{"compound": "NH3 on β-Si3N4(0001) with 6.0 F and 6.0 NH per nm²", "system": "molecularly adsorbed at 0.67 per nm²", "method": "HSE06-D3//r2SCAN+rVV10", "remark": "not checked against measurements", "adsorption energy E_ads (negative = exothermic) [eV]": -0.42}
{"compound": "SiMe3Cl adsorbed on amorphous SiO2 with 4.1 Si-CH3 per nm²", "system": "molecularly adsorbed at 0.69 per nm²", "method": "RPA@PBEsol//r2SCAN+rVV10", "remark": "not checked against measurements; one small patch, and a learned potential made the glass", "adsorption energy E_ads (negative = exothermic) [eV]": -0.32}
{"compound": "C2H6 on tetragonal MoSi2(112) with Si termination", "method": "RPBE//rev-vdW-DF2", "remark": "the same calculation in rev-vdW-DF2 missed its lab check", "E_ads (negative if bound) [eV]": 0.12, "formation energy w.r.t. CH4(g) + H2(g) [eV]": 0.94}
{"compound": "HCOOH adsorbed on the bare (0001) facet of Ru", "system": "molecularly adsorbed at 0.99 per nm²", "method": "vdW-DF2", "remark": "the same calculation in r2SCAN+rVV10 missed its lab check; at best metastable, as a reacted form is lower in r2SCAN+rVV10", "adsorption energy E_ads (negative = exothermic) [eV]": -0.59}
{"compound": "adsorbed SiF4 on fluorinated monoclinic-phase HfO2(001) with a bridging F density of 7.6 nm⁻²", "system": "molecularly adsorbed at 0.95 per nm²", "method": "r2SCAN+rVV10", "remark": "not checked against measurements; one of several forms of this termination; the surface is metastable, as it has a lower form; at best metastable, as a reacted form is lower in r2SCAN+rVV10", "adsorption energy E_ads (negative = exothermic) [eV]": -1.19}
{"compound": "CH2 on Si(100)(2×1) with a single OH and a single H on each dimer, the OH groups aligned on one side of the row", "system": "molecularly adsorbed at 0.85 per nm²", "method": "r2SCAN+rVV10", "remark": "not checked against measurements; at best metastable, as a reacted form is lower in r2SCAN+rVV10; a bond of the surface opens", "adsorption energy E_ads (negative = exothermic) [eV]": -1.65}
{"compound": "BH2OC(CF3)(CHC(CF3)(O))/Rh(211)", "method": "optB88-vdW//rev-vdW-DF2", "remark": "the same calculation in rev-vdW-DF2 missed its lab check", "E_ads (negative if bound) [eV]": -2.80, "formation energy, gas references BH3, H2O, CH4, HF and H2 [eV]": 5.17}
{"compound": "HCl adsorbed on the bare (110) facet of W", "system": "molecularly adsorbed at 0.88 per nm²", "method": "RPA@PBEsol//r2SCAN+rVV10", "remark": "not checked against measurements; at best metastable, as a reacted form is lower in r2SCAN+rVV10", "adsorption energy E_ads (negative = exothermic) [eV]": -0.24}
{"compound": "CO2 adsorbed on Mo(110), with half a layer of O in threefold hollows (2×1)", "system": "coverage 0.89 per nm², intact", "method": "r2SCAN+rVV10", "remark": "not checked against measurements", "adsorption energy E_ads (negative = exothermic) [eV]": -0.56}
{"compound": "B2H6 adsorbed on the hydroxylated bixbyite Y2O3 (111) surface (3.1 bridging OH nm⁻²)", "system": "molecularly adsorbed at 0.52 per nm²", "method": "r2SCAN+rVV10", "remark": "not checked against measurements; at best metastable, as a reacted form is lower in r2SCAN+rVV10", "adsorption energy E_ads (negative = exothermic) [eV]": -0.54}
{"compound": "SiH4 adsorbed on chlorinated α-Al2O3(0001), with 5.1 terminal Cl and 5.1 bridging OH per nm²", "system": "molecularly adsorbed at 0.73 per nm²", "method": "ωB97M-V//r2SCAN+rVV10", "remark": "not checked against measurements", "adsorption energy E_ads (negative = exothermic) [eV]": -0.25}
{"compound": "hexafluoroacetylacetone (enol) adsorbed on Si0.5Ge0.5(100)-(2×1), with one H on each dimer atom", "system": "molecularly adsorbed at 0.82 per nm²", "method": "HSE06-D3//r2SCAN+rVV10", "remark": "not checked against measurements; one random arrangement of the alloy; at best metastable, as a reacted form is lower in r2SCAN+rVV10", "adsorption energy E_ads (negative = exothermic) [eV]": -0.39}